First-principles data

- orthorhombic strontium tin titanium oxide Sr3SnTi2O9 (Cmmm), biaxial ε∥ = +1.6%, (001) plane: DFT-PBEsol lattice constant a 5.673 Å, lattice constant b 17.03 Å, lattice constant c 3.926 Å, density 5.439 g/cm³, mean distance to the nearest neighbour 2.114 Å, shortest distance from Ti to its first shell of neighbours 1.953 Å
- monoclinic magnesium gallium aluminum oxide Mg2GaAl3O8 (C2/m): DFT-PBE calculated band gap 3.8 eV
- monoclinic AlGaIn2As3P (Cm), biaxial ε∥ = +2.4%, (001) plane: DFT-PBEsol volume 25 Å³/atom
- tetragonal HfZrO4 (HZO) (P-4m2), biaxial ε∥ = +0.8%, (110) plane: DFT-PBEsol calculated smallest direct gap 4.271 eV